| crystal | symmetry | system | functional | remark | result |
|---|---|---|---|---|---|
| L12 Pt3Ag | Pm-3m | Re substituting for Pt, 1 in 24 | r2SCAN | - | DOS near E$_{F}$ (about ±0.4 eV) 0.788 states/eV per atom |
| titanium tungsten molybdenum boride Ti$_{3}$WMo$_{2}$B$_{4}$ | Amm2, No. 38 | neutral N interstitial defect (N$_{\mathrm{i}}$), 30 atoms/cell | r2SCAN-L | - | DOS near E$_{F}$ (about ±0.4 eV) 0.328 states/eV per atom |
| Ga3Al3N5Sb | P3m1 | O substituting for N (site 1 of 5), 20% O | rev-vdW-DF2 | - | DOS near E$_{F}$ (about ±0.4 eV) 0.106 states/eV per atom |
| MnFe$_{2}$Pd$_{4}$Ni$_{5}$ intermetallic | P4/mmm, No. 123 | Zn at the Mn position (ZnMn), substitution level 1/4 | optPBE-vdW | - | DOS near E$_{F}$ (about ±0.4 eV) 0.929 states/eV per atom; spin polarization P close to the Fermi level -41.52 %; cell spin magnetic moment 50.51 μ_B; largest atomic spin magnetic moment 3.259 μ_B |
| titanium platinum silicide Ti$_{3}$Pt$_{4}$Si$_{4}$ | C2/m, No. 12 | - | r2SCAN | - | DOS near E$_{F}$ (about ±0.4 eV) 0.472 states/eV per atom |
| Ca2Pt4Ga3Al | P-4m2 | - | HISS | - | DOS near E$_{F}$ (about ±0.4 eV) 0.327 states/eV per atom |
| TiCoAl$_{4}$ intermetallic | Amm2, No. 38 | neutral C interstitial defect (C$_{\mathrm{i}}$), 36 atoms/cell | HSE06 | - | DOS near E$_{F}$ (about ±0.4 eV) 0.361 states/eV per atom |
| PtPdTe$_{3}$Se | - | neutral Te vacancy (VTe) (site 1 of 3) in a sheet, 24 atoms/cell | rVV10 | - | DOS near E$_{F}$ (about ±0.4 eV) 0.512 states/eV per atom |
| fcc Ir | Fm-3m | Zr substituting for Ir, 1 in 27 | optB88-vdW | - | DOS near E$_{F}$ (about ±0.4 eV) 0.914 states/eV per atom |
| luzonite (Cu$_{3}$AsS$_{4}$) | - | In at the Cu position (InCu) (site 1 of 2), substitution level 1/12 | r2SCAN | - | DOS near E$_{F}$ (about ±0.4 eV) 0.278 states/eV per atom |
| CaNb$_{2}$Ir$_{2}$ intermetallic | I4/mmm, No. 139 | - | r2SCAN | - | DOS near E$_{F}$ (about ±0.4 eV) 0.488 states/eV per atom; VRH shear modulus G 54.96 GPa; polycrystalline Young's modulus (Hill) 147.7 GPa; Poisson's ratio from the Hill-averaged bulk and shear moduli 0.344; aggregate compressional wave velocity V$_{P}$ 4.841 km/s; transverse sound velocity v$_{t}$ of the polycrystalline aggregate 2.363 km/s |
| Ni$_{4}$AuIn intermetallic | F-43m, No. 216 | neutral Ni vacancy (VNi), 24 atoms/cell | PBEsol+SOC | - | DOS near E$_{F}$ (about ±0.4 eV) 1.084 states/eV per atom; largest atomic spin magnetic moment 0.237 μ_B; magnitude of the largest atomic orbital magnetic moment 0.020 μ_B |
| tantalum titanium vanadium silicide Ta$_{3}$TiV$_{4}$Si$_{4}$ | I4mm, No. 107 | - | PBEsol | - | DOS near E$_{F}$ (about ±0.4 eV) 0.529 states/eV per atom |
| ordered Sc$_{1.5}$In$_{0.5}$N | P6$_{3}$/mmc, No. 194 | - | r2SCAN+SOC | doubtful | DOS near E$_{F}$ (about ±0.4 eV) 0.332 states/eV per atom |
| Ga$_{5}$N$_{3}$P$_{2}$ | R3m, No. 160 | Eu at the Ga position (EuGa) (site 3 of 5), substitution level 1/15 | r2SCAN | doubtful: this method may have relaxed the cell to another structure than the given one | DOS near E$_{F}$ (about ±0.4 eV) 0.168 states/eV per atom; spin polarization P close to the Fermi level 54.39 % |
| Mg12In3Bi | P4/mmm | neutral C interstitial, 32-atom cell | r2SCAN | doubtful | DOS near E$_{F}$ (about ±0.4 eV) 0.362 states/eV per atom |